Calculated properties

the transition state of the gas-phase ligand exchange Ti(CH3)I3 + Al(CH3)3 → Ti(CH3)2I2 + Al(CH3)2I, singlet path
functional: ωB97X-D3(BJ)
bond-breaking Ti···I distance: 2.59 Å
MBO of the breaking Ti–I bond: 1.01
bond-breaking Al···C distance: 1.98 Å
MBO of the breaking Al–C bond: 0.96
bond-forming Ti···C distance: 3.16 Å
MBO(Ti···C) for the bond being formed: 0.10